Simulation summary

When the reaction SiH3CH3(g) → SiH2CH3* + H* (dissociative adsorption) at the two atoms of one dimer (bare Ge and bare Ge) on clean Ge(001)-2×1, strained by −1.5% in its plane (2.48 nm² cell) is calculated with transition-state theory on RPBE//r²SCAN+rVV10 (remark: r2SCAN+rVV10 missed its lab check on barriers), the log10 r (r in s⁻¹ per free site), from the gas phase at 1 Torr and 300 °C is -5.8, the log10 r (r in s⁻¹ per free site), from the gas phase at 1 Torr and 400 °C is -4.7 and the log10 r (r in s⁻¹ per free site), from the gas phase at 1 Torr and 500 °C is -3.8. We ran transition-state theory on r²SCAN+rVV10 on the etch step (*CH2)SiF3 + HF(g) → *CH3 + SiF4(g) (HF breaking the last Si-C back bond) on α-cristobalite SiO2(101) with 4.9 single silanols per nm² (1.63 nm² cell) (remark: this method missed its lab check on barriers) and found that its log₁₀ of the barrier-crossing rate (s⁻¹ per free site) from the gas phase at 25 °C and 1 Torr is -17.4, its log₁₀ of the barrier-crossing rate (s⁻¹ per free site) from the gas phase at 250 °C and 1 Torr is -9.1, its log₁₀ of the barrier-crossing rate (s⁻¹ per free site) from the gas phase at 600 °C and 1 Torr is -4.5, its log10 of the forward rate constant (s⁻¹) at 25 °C, starting from the adsorbed reactant is -17.1, its log10 of the forward rate constant (s⁻¹) at 250 °C, starting from the adsorbed reactant is -4.7 and its log10 of the forward rate constant (s⁻¹) at 600 °C, starting from the adsorbed reactant is 1.9. We ran transition-state theory on HSE06-D3(BJ)//r²SCAN+rVV10 with a ωB97M-V cluster correction on the etch step (*Si)SiF3 + Cl(g) → *Si• + SiClF3(g) (Cl• breaking the last Si-Si back bond; once the site has reacted with 2 F2) on dimer-reconstructed Si(100)-(2×1) surface with each dimer atom capped by one F (simulation cell with a 1.18 nm² cross-section parallel to the surface) (remark: r2SCAN+rVV10 missed its lab check on barriers; a barrierless path may exist; its electronic state is in doubt; semilocal DFT tends to lower or remove radicals' barriers; without the halogen atom's spin-orbit coupling) and found that its log10 r (r in s⁻¹ per free site) from the gas phase at 1 Torr, 25 °C is -1.1, its log10 r (r in s⁻¹ per free site) from the gas phase at 1 Torr, 250 °C is 1.2 and its log10 r (r in s⁻¹ per free site) from the gas phase at 1 Torr, 600 °C is 2.5. When the etch step (*Ge)(*Si)(*SiH)GeH + H2O(g) → (*Si)(*SiH)GeH(OH) + *GeH (H2O breaking the Ge-Ge back bond) on hydrogen-passivated Si$_{0.5}$Ge$_{0.5}$(100)-2×1 surface with a single H bonded to every dimer atom (at the Ge initially bonded to H (1.54 Å), Si (2.40 Å), Si (2.46 Å) and Ge (2.44 Å), breaking its 2.44 Å bond, 1.22 nm² cell) is calculated with transition-state theory on HSE06-D3(BJ)//r²SCAN+rVV10 with a ωB97M-V cluster correction (remark: r2SCAN+rVV10 missed its lab check on barriers; one random arrangement of the alloy), the log₁₀ of the barrier-crossing rate (s⁻¹ per free site) from the gas phase at 25 °C and 1 Torr is -25.6, the log₁₀ of the barrier-crossing rate (s⁻¹ per free site) from the gas phase at 250 °C and 1 Torr is -13.6, the log₁₀ of the barrier-crossing rate (s⁻¹ per free site) from the gas phase at 600 °C and 1 Torr is -7.1, the log10 of the forward rate constant (s⁻¹) at 25 °C, starting from the adsorbed reactant is -19.9 and the log10 of the forward rate constant (s⁻¹) at 250 °C, starting from the adsorbed reactant is -6.6.